Simulation summary

Within CCSD(T) with measured sublimation enthalpies, the reaction Rh(MeCp)(chd)(g) + 5/4 HCHO(g) → Rh(s) + 2 C6H6(g) + 5/4 CO(g) + 11/4 H2(g) (chd: 1,3-cyclohexadiene) is found to have a ΔH_298K for the reaction of -0.32 eV.
Within ωB97M-V with measured sublimation enthalpies, the reaction Ir(MeCp)(chd)(g) + 63/2 O3(g) → Ir(s) + 12 CO2(g) + 63/2 O2(g) + 15/2 H2O(g) (chd: 1,3-cyclohexadiene) (remark: this method missed its lab check) is found to have a ΔH_298K for the reaction of -128.15 eV.